{"compound": "Br2 Ca1 H2 O2 Pb1", "space_group": "No. 8", "system": "I_Br (site 2 of 2), 1 of 8 replaced", "method": "r2SCAN+rVV10", "substitution energy [eV]": 0.61}
{"compound": "K2 Pd1 S2(100) surface", "space_group": "No. 55", "system": "film thickness 13.6 Å", "method": "DFT-HSE06", "electron affinity [eV]": 2.76}
{"compound": "Ir1 Si1 Te1(100) surface", "space_group": "No. 14", "system": "film thickness 17.3 Å", "method": "HSEsol", "ionization energy [eV]": 5.53}
{"compound": "Au4 Ba2 Ge3 Mg1", "space_group": "No. 115", "method": "DFT-PBEsol", "density of states within about 0.4 eV of the Fermi level [states/eV per atom]": 0.443}
{"compound": "alpha-LiMgN(110) surface", "space_group": "No. 216", "system": "film thickness 5.3 Å", "method": "TASK", "electron affinity [eV]": 1.50}
{"compound": "C2 Co1 La1(010) surface", "space_group": "No. 9", "system": "film thickness 5.4 Å", "method": "r2SCAN+rVV10", "electron affinity [eV]": 2.71}
{"compound": "Se3 Si1 Y4", "space_group": "No. 139", "method": "MACE-MPA-0 (machine-learned potential)", "lowest optical phonon at the zone centre (negative if imaginary) [cm⁻¹]": 79.73}
{"compound": "Ag1 Al3 Y2 Zn4", "space_group": "No. 115", "system": "neutral V_Zn (site 2 of 3), 30 atoms per supercell", "method": "DFT-HSE06", "density of states within about 0.4 eV of the Fermi level [states/eV per atom]": 0.372}
{"compound": "Co4 Hf3 Nb2 V3", "space_group": "No. 139", "method": "PBEsol+DMFT", "calculated band gap [eV]": 0.00}
{"compound": "Ge1 Hf1 Ti1(001) surface", "space_group": "No. 139", "system": "film thickness 14.7 Å", "method": "MACE-MPA-0 (machine-learned potential)", "surface energy [J/m²]": 1.72}
{"compound": "Ga1 Ni6 Ta1", "space_group": "No. 123", "system": "neutral V_Ta, 32 atoms per supercell", "method": "DFT-r2SCAN", "mean outward shift of the defect site's first shell of neighbours [Å]": -0.042, "largest shift of a host atom [Å]": 0.068}
{"compound": "InAl3N2As2", "space_group": "P3m1", "system": "(11-20) surface, 3.6 Å film", "method": "DFT-HSE06", "electron affinity [eV]": 3.22}